Simulation summary

| crystal | symmetry | system | method | remark | surface energy per unit area [J m⁻²] |
|---|---|---|---|---|---|
| Pt2Ni8Ga | C2/m | (110) surface, 3.5 Å film | HISS | doubtful: it includes the strain energy of another functional's geometry | 1.6 |
| Al₂As₅B₂Ga | R3m, No. 160 | (112̄0) surface plane, 3.8 Å film | PBEsol | - | 0.5 |
| AgCd2GaS4 | I-42m | (100) surface, 14.4 Å film | PBEsol | - | 0.7 |
| Sn2NiF6 | P-3 | (10-10) surface, 10.1 Å film | r2SCAN | - | 0.3 |
| Ge₂LaRhZn | I4̄m2, No. 119 | (100) surface plane, 6.2 Å film | HSE06 | doubtful: it includes the strain energy of another functional's geometry | 1.3 |
| S₂Sc₃ | R3̄c, No. 167 | (0001) surface plane, 8.8 Å film | r²SCAN+D3(BJ) | - | 1.5 |
| Ag₂Co₂Cu | R3m, No. 160 | (112̄0) surface plane, 8.0 Å film | r2SCAN | - | 1.2 |
| CsCl-type AgSc | - | (110) surface plane, 9.6 Å film | LDA | doubtful: it includes the strain energy of another functional's geometry | 1.5 |